Sr2AuCu (P21/m), (100) surface, 11.5 Å film
functional: PET-OMat-S (machine-learned potential)
surface energy γ: 0.44 J m-2